rhombohedral CoCuSi4 (#166) | PBE | computed band gap: 0.00 eV
monoclinic AgAl3 (001) (#12), film thickness 9.9 Å | MACE-MPA-0 (machine-learned potential) | surface energy per unit area: 0.71 J/m2
HfSnSi2O8 (Cmm2) | PBE | mean atomic volume: 10.2 Å^3/atom
orthorhombic SbTe2I (#51), neutral Sb monovacancy (V_Sb), 32-atom cell, μ_i = μ_i(pure element) | r²SCAN+D3(BJ) (remark: doubtful: it includes the strain energy of another functional's geometry) | energy of formation: 0.93 eV
monoclinic Bi4I3Br (#8), Pb on the Bi site (Pb_Bi) (site 3 of 4), 1 out of 12 | r²SCAN+rVV10 | computed width of the largest electronic gap close to E_F: 0.497 eV | computed energy separation between the highest filled and lowest empty states: 0.000 eV
hexagonal MgLiP (#189) | PBE | unit-cell edge length a: 6.548 Å | unit-cell edge length c: 3.854 Å
monoclinic KNaAg2Se2 (#8) | PBE+D3 | direction-averaged hole mass m_h (harmonic mean): 0.695 mₑ
tetragonal GaAl6BP8 (#111), neutral Al monovacancy (V_Al) (site 2 of 3), 32-atom supercell | PBE (remark: doubtful: the moment doesn't fit the electron count, so bands are partly filled on this k-mesh) | computed width of the largest electronic gap close to E_F: 0.716 eV | computed energy separation between the highest filled and lowest empty states: 0.000 eV
hexagonal SiC (11-20) (#194), film thickness 7.1 Å | PBE (remark: doubtful: it includes the strain energy of another functional's geometry) | surface energy per unit area: 2.79 J/m2; vs experiment: SiC (hexagonal, P63mc): mean surface energy = 3 J/m²
InGaSe2 (P-3m1), sheet, 4 layers | PBE+D3(BJ) | ionization energy: 5.45 eV
orthorhombic Ga3AlP4 (#38), neutral P monovacancy (V_P) (next to 1 Al and 3 Ga), 32-atom supercell | PBE | mean outward relaxation of the nearest neighbours around the defect: -0.176 Å | maximum host-atom displacement: 0.240 Å
orthorhombic InGa3Sb3As (#38), neutral Cu in an interstitial position (Cu_i), 32-atom cell, μ_i = μ_i(pure element) | PBE | energy of formation: 1.07 eV
monoclinic TaNbO5 (010) (#11), film thickness 9.6 Å | MACE-MPA-0+D3(BJ) (machine-learned potential) | surface energy per unit area: 0.91 J/m2
monoclinic GaAlSe3 (010) (#8), film thickness 3.8 Å | PBEsol | ionization energy: 5.19 eV
orthorhombic WMo2 (010) (#69), film thickness 11.1 Å | PBEsol | electron work function: 4.68 eV
trigonal Cd3Se2Te (11-20) (#156), film thickness 4.4 Å | HSEsol | computed minimum direct band gap: 2.728 eV
rhombohedral NaLiTa2O6 (#146) | PBEsol | B_0: 121 GPa
orthorhombic VW2Ge2Si4 (#69) | PBE | computed band gap: 0.00 eV
monoclinic GeSi2N4 (#6) | PBEsol | formation energy from the elements: -0.88 eV atom⁻¹
cubic CaHF (110) (#216), film thickness 9.7 Å | PBEsol (remark: doubtful: it includes the strain energy of another functional's geometry) | surface energy per unit area: 0.61 J/m2
rhombohedral VCrCSi (#160) | r²SCAN | density of states within about 0.4 eV of the Fermi energy: 0.493 states/eV per atom | near-E_F spin polarization: 0.55 % | largest single-site spin moment (m_max): 2.453 Bohr magnetons
tetragonal ZrTi2N3 (#139), neutral Ti-on-Zr antisite (Ti_Zr), 30-atom supercell | BLYP | density of states within about 0.4 eV of the Fermi energy: 0.423 states/eV per atom
Sc4Sb4Se8Te3S, sheet | PBEsol | nearest-neighbor distance averaged over all atoms: 2.721 Å | vertical height h between the lowest and highest atoms: 6.750 Å | unit-cell edge length a: 7.915 Å | mean separation ⟨d⟩ between tellurium and its 3 closest neighbors: 2.809 Å | mean separation ⟨d⟩ between sulfur and its 3 closest neighbors: 2.472 Å
hexagonal MoP (11-20) (#187), film thickness 9.7 Å | PBE | density of states within about 0.2 eV of the Fermi energy: 0.910 states/eV per atom